Calculated properties

According to r2SCAN meta-GGA, substitutional Ta on Al sites at the NiAl(110)/O-terminated α-quartz SiO2(0001) coincidence interface (substitution at the most compressed Al site, coverage one solute per 1.74 nm², 15 and 8 surface cells matched, relative rotation 30°, SiO2 strained 2.9% and 0.8%) (remark: not checked against measurements; an idealized interface, with no sites tried inside the SiO2; the partner has distorted) has a segregation energy relative to a substitutional site in bulk NiAl (negative = favorable segregation) of -0.03 eV.
According to RPBE, Mn-for-Al substitution at the Σ5 (210)[001] symmetric tilt grain boundary in NiAl of CsCl type (one solute per 0.73 nm² of boundary area) (remark: not checked against measurements) has a segregation energy at the most stable site, relative to a substitutional site in bulk NiAl (negative = favorable segregation) of -0.30 eV.